First-principles data

formula	symmetry	functional	net magnetic moment μ [μB/atom]
Ni4Co5Mg3B6	P2	DFT (r2SCAN)	0.00